Simulation summary

Compound	Case	Functional	Remark	Transition-state energy relative to the gas-phase reactant [eV]
reaction chd* → cyclo[CH2CHCHCHCHCH]* + H* on Rh(111) precovered with 11.9 H per nm²	1.01 nm² cell, chd: 1,3-cyclohexadiene	r2SCAN+rVV10//rev-vdW-DF2	the same calculation in rev-vdW-DF2 missed its lab check on clean surfaces' barriers; any barrier to entering the layer is left out; the slab's lower magnetic state isn't used	-1.88
surface step chd* → cyclo[CH2CHCHCHCHCH]* + H* on the Ru(0001) surface carrying 5.9 preadsorbed CH3 per nm²	1.02 nm² cell, chd: 1,3-cyclohexadiene	optB88-vdW//rev-vdW-DF2	the same calculation in rev-vdW-DF2 missed its lab check on clean surfaces' barriers; any barrier to entering the layer is left out	-0.99